First-principles data

| Formula | Space group | Case | Theory | Remark | Result | experiment |
|---|---|---|---|---|---|---|
| CuIn | R-3m, No. 166 | - | PBEsol | doubtful | average Fermi velocity 10.54 10⁵ m/s | - |
| Co$_2$IrSi$_6$ | P-3m1, No. 164 | - | PET-OMat-S (machine-learned potential) | - | average volume per atom 14 A^3/atom | - |
| ordered Mg$_{0.8}$Zn$_{0.2}$O | I4/mmm, No. 139 | - | PBE | - | enthalpy of formation -2.4 eV atom⁻¹ | - |
| fluorite-type MgF$_2$ | - | - | PBEsol+D3(BJ) | - | Voigt–Reuss–Hill shear modulus 30.01 GPa; aggregate Young's modulus Y (VRH) 81.62 GPa; elastic stiffness constant C$_{11}$ 248.9 GPa; elastic stiffness constant C$_{12}$ 21.27 GPa; elastic stiffness constant C$_{44}$ 6.58 GPa | MgF2 (P42/mnm): shear modulus = 53.9 GPa, Young's modulus = 142 GPa (polycrystal, 293 K, hot pressed) |
| HfTi$_2$MoN$_4$ | P3m1, No. 156 | - | vdW-DF-cx | - | DOS within ~0.2 eV of E$_F$ 0.566 states/eV per atom | - |
| Ca$_5$Ga$_2$As$_6$ | Pbam, No. 55 | +2.4% (100) biaxial strain | PBE0 | - | calculated smallest direct gap 1.458 eV | - |
| PbCl$_2$ | - | two-dimensional crystal, biaxial strain ε$_∥$ = +4.5% | PBEsol | - | frequency of the lowest Γ-point optical mode (negative values denote imaginary frequencies) 67.82 cm^-1 | - |
| Ru3Rh | Pm-3m | +2% biaxial strain in the (110) plane | PET-MAD-S 1.6 (machine-learned potential) | - | frequency of the lowest Γ-point optical mode (negative values denote imaginary frequencies) 76.52 cm^-1 | - |